| Formula | Symmetry | Theory | Result |
|---|---|---|---|
| C18H14ClNO2 | P21 | r2SCAN + SOC | valence-band spin splitting 1 meV; conduction-band spin splitting Δc 0.00 meV |
| In1 S1 Sc1 Se1 | R3m | r2SCAN + SOC | valence-band spin splitting 0.00 meV; conduction-band spin splitting Δc 4 meV; conduction-band spin-splitting constant α 0.09 eV Å |